Formula, Functional, Electron impact ionization threshold [eV]
0.66-micron-thick Al3InP4 with 1E15/cm³ doping, golden-rule ionisation rates on PBE orbitals with energies matched to HSE06, 3.80